Simulation summary

DFT (LDA) predicts that InGaAl2O6 in Cm (-0.5% biaxial strain in the (001) plane) has a longest center-to-vertex distance in the O coordination polyhedron of 2.079 angstrom and an ε_zz (z normal to the (001) plane) of 0.468 %.
DFT-PBE predicts that TaW in Cmmm has a unit-cell edge length a of 3.239 angstrom, a lattice parameter b of 4.615 angstrom, a c-axis length of 4.555 angstrom, a ρ_calc of 17.79 g/cc, an average nearest-neighbour interatomic distance of 2.795 angstrom and a shortest Ta–X distance (X in the first shell) of 2.795 angstrom.
rev-vdW-DF2 predicts that W2SSe3 in C2/m, No. 12 ([010]–[100] shear strain: +1.5%) has a hole conductivity effective mass (directional harmonic mean) of 0.884 m_0, a strain-induced change in total energy of 0.259 meV atom⁻¹ and a stress in shear of 0.283 GPa.
rev-vdW-DF2 gives SnGe3SSe3 in Pm, No. 6 (under uniaxial strain of +2.4% in the [010] direction) a unit-cell edge length a of 4.332 angstrom, a lattice parameter b of 3.998 angstrom, a c-axis length of 11.06 angstrom, a ρ_calc of 5.246 g/cc, an average nearest-neighbour interatomic distance of 2.568 angstrom and a shortest Ge–X distance (X in the first shell) of 2.402 angstrom.
DFT (LDA) gives Sn3S2Se4 in P3m1 (remark: doubtful: it includes the strain energy of another functional's geometry) an E_f of -0.4 eV per atom.
rigid-ion Morse (force field) predicts that ZnCoO2 in P3m1, No. 156 ((0001) biaxial strain, ε = -2.4%) has a strain-induced change in total energy of 7.897 meV atom⁻¹ and a mean biaxial stress (tension positive) of -4.665 GPa.
DFT-PBEsol gives cubic barium chloride (under uniaxial strain of +1.5% in the [001] direction, other dimensions fixed) (remark: without LO-TO splitting) an ω_max(Γ) of 162 1/cm.
DFT-PBE predicts that La2ScGaO6 in P4/mmm has an E_f of -3.0 eV per atom.
DFT (r2SCAN) predicts that aluminum (Al) ((001) biaxial strain, ε_∥ = +2%, ε_⊥ = 0) has a density of electronic states g(E) within roughly 0.2 eV on either side of the Fermi level of 0.363 states/eV per atom, an average v_F of 15.45 10⁵ m/s and a mean biaxial stress (tension positive) of 4.263 GPa.
PET-OMat-S (machine-learned potential) gives VTiP4O14 in P1, No. 1 ((001) biaxial strain, ε = +1%) a cell volume per atom of 14 Å3/atom.
MACE-MPA-0 (machine-learned potential) predicts that MoCu5 in R-3c has an E_f of 0.3 eV per atom.
DFT-PBEsol gives TiZr3N4 in R-3m, No. 166 ((0001) biaxial strain, ε = -2%) a density of electronic states g(E) within roughly 0.2 eV on either side of the Fermi level of 0.320 states/eV per atom, a strain-induced change in total energy of 13.49 meV atom⁻¹ and a mean biaxial stress (tension positive) of -9.982 GPa.